Crystal, Space group, System, Functional, Remark, Result
gas-phase reaction between In(CH3)3 and SiH2 yielding the insertion product In(SiH2CH3)(CH3)2, -, -, collision theory for hard spheres 5 Å across, "not checked against measurements; no saddle was found, and the real rate may be far lower; may be far slower at low pressure", "log10 of an upper bound on the rate constant in cm³ molecule⁻¹ s⁻¹ (100 °C, high-pressure limit) -9.4; log10 of an upper bound on the rate constant in cm³ molecule⁻¹ s⁻¹ (200 °C, high-pressure limit) -9.3; log10 of an upper bound on the rate constant in cm³ molecule⁻¹ s⁻¹ (300 °C, high-pressure limit) -9.3; log10 of an upper bound on the rate constant in cm³ molecule⁻¹ s⁻¹ (400 °C, high-pressure limit) -9.2"
methyl-functionalized amorphous SiO2 (model of SiOCH) with 2.8 Si-CH3/nm² and 1.4 OH/nm², -, "reaction Ru(tmm)(CO)3 → Ru(tmm)(CO)2* + CO (Ru(tmm)(CO)3 = tricarbonyl(trimethylenemethane)ruthenium) at a full inhibitor layer of acetic acid (bound by AcOH + OH* → C2H3O2* + H2O; 0.7 per nm²), surface cell area 1.45 nm², p = 10 Pa", transition-state theory on rev-vdW-DF2//r²SCAN+rVV10, not checked against measurements; an unconfirmed saddle; one patch of a glass that a learned potential made; the slab may have a lower form; with estimated vibrations, "log10 of the net rate per site in s⁻¹, ignoring competing reactions (150 °C) -16.6; log10 of the net rate per site in s⁻¹, ignoring competing reactions (250 °C) -13.5; log10 of the net rate per site in s⁻¹, ignoring competing reactions (350 °C) -11.4"
gaseous AlFBr2, -, name: dibromofluoroaluminium, ωB97X-D3(BJ), -, harmonic wavenumber (mode 1 of 6 in ascending order) 103 cm-1; harmonic wavenumber (mode 2 of 6 in ascending order) 175 cm-1; harmonic wavenumber (mode 3 of 6 in ascending order) 215 cm-1; harmonic wavenumber (mode 4 of 6 in ascending order) 321 cm-1; harmonic wavenumber (mode 5 of 6 in ascending order) 541 cm-1; harmonic wavenumber (mode 6 of 6 in ascending order) 879 cm-1
monoclinic hafnium oxide, -, "Ti_i defect, spin-polarized, total moment 0 μB at charge state +2 and 1 μB at charge state +1", DD-r²SCAN, the spin is unsure; a lower electronic state was found; such values missed their lab check, vertical emission energy if radiative (electron capture at charge +2) 1.09 eV; vertical photoionization energy (electron release from charge +1) 2.85 eV
Sb adatom on free-standing 1L 1H-WS2 with one V_W point defect, -, -, r²SCAN+rVV10, not checked against measurements; assumes that the spin changes freely; leaving the opening costs more, barrier to pass through the sheet from its deepest site 2.51 eV
IrAl, Pm-3m, Al–vacancy pair on the Ir sublattice, r2SCAN meta-GGA, not checked against measurements; pairs of vacancies form at almost no cost in this crystal, binding energy (positive if they attract) (Ir vacancy and Al on Ir's site) 0.16 eV
monoclinic P21/c phase of HfO2 with 6.25 cat.% Si and an uncompensated O-vacancy site fraction of 1.56%, -, "zero stress, one Hf30Si2O63 special quasirandom structure (SQS)", HSE06 on r²SCAN+rVV10 geometries, not checked against measurements, calculated band gap (counting any defect levels) 4.05 eV
wurtzite GaN with Be on 12.5% of the cation sites and compensating vacancies on 4.17% of the N sites, -, "stress-free, one quasi-random Ga42Be6N46 cell", r2SCAN meta-GGA, the same calculation in r2SCAN+rVV10 missed its lab check, optical permittivity perpendicular to c 5.30; optical permittivity along c 5.42